DFT results

Within harmonic transition-state theory on rev-vdW-DF2, the reaction HfCp2* → Hf(cyclo[CCHCHCHCH])(Cp)* + H* on Si-terminated HfSi(210) (axes b < c < a) (remark: this method missed its lab check on barriers) is found to have a decadic logarithm of the forward rate coefficient in s⁻¹ at 200 °C of 9.5, a decadic logarithm of the forward rate coefficient in s⁻¹ at 300 °C of 10.1, a decadic logarithm of the forward rate coefficient in s⁻¹ at 400 °C of 10.5 and a 300 °C reverse rate constant per site at unit coverages, log10(k/s⁻¹) of 4.3. A complex of the C self-interstitial and a substitutional As impurity in C (Fd-3m) (charge +2, spin 1/2, about Cs symmetry, nucleus: C with 3 C at 1.31 to 1.43 Å, part of the defect and with the most spin) was studied in HSE06, where its isotropic HFCC for ¹³C equals 118 MHz, its anisotropic ¹³C HFC A<sub>aniso</sub> (A∥ = A<sub>iso</sub> + 2A_aniso) equals 69.0 MHz, its net unpaired spin inside the atomic Voronoi polyhedron equals 0.586 electrons, its s-orbital spin population in the atom's PAW sphere equals 0.028 electrons and its local p-channel spin population (PAW-sphere projection) equals 0.371 electrons.